DFT results

Crystal  Symmetry  Functional  Shear modulus [GPa]  Young modulus [GPa]
Cd<sub>3</sub>Ni<sub>2</sub>La<sub>2</sub>  No. 65  r²SCAN  9  27
Mo<sub>4</sub>SrBa<sub>3</sub>O<sub>16</sub>  No. 81  r2SCAN+U  28  73